Simulation summary

Crystal & Space group & System & Functional & Remark & Isotropic ⁸⁷Sr hyperfine coupling a [MHz] & Axial ⁸⁷Sr hyperfine coupling b (A∥ = a + 2b) [MHz] \\
\hline
monoclinic ZrO2 & P21/c & Sr on Zr's site, charge -1, spin 1/2, about C1 symmetry, nucleus: Sr with 7 O at 2.29 to 2.49 Å, part of the defect, 2.38 Å from the atom with the most spin & PBEsol on HSE06 geometries & this charge is never the stable one; the isotropic part lacks core polarization & -13.6 & -5.62 \\